First-principles data

With PBE, we obtain for SnSi2Ge3 (space group P3m1) a ΔHf of 0.08 eV atom⁻¹.

With PBEsol, we obtain for SnPbGe2 (space group Pmm2) a ΔHf of 0.22 eV atom⁻¹.

With PBE, we obtain for MgSnAl₄O₈ (space group C2/m, monoclinic) (remark: doubtful: it includes the strain energy of another functional's geometry) a ΔHf of -2.36 eV atom⁻¹.

Calculations on MnPtGeSi (space group P21) with PET-OMat-S (machine-learned potential) yield a ΔHf of -0.30 eV atom⁻¹.

Calculations on YbHfWO₆ (space group P4mm, tetragonal) with PBE (remark: doubtful: it includes the strain energy of another functional's geometry) yield a ΔHf of -2.78 eV atom⁻¹.

With PBE, we obtain for RhCo₃ (space group Cmmm, orthorhombic) a ΔHf of 0.05 eV atom⁻¹.

Calculations on TiMoN (space group R3m, rhombohedral) with PBE yield a ΔHf of -0.78 eV atom⁻¹.

Calculations on ordered AlP₀.₅Sb₀.₅ (space group R3̄m, rhombohedral) with rev-vdW-DF2 (remark: doubtful: it includes the strain energy of another functional's geometry) yield a ΔHf of -0.18 eV atom⁻¹.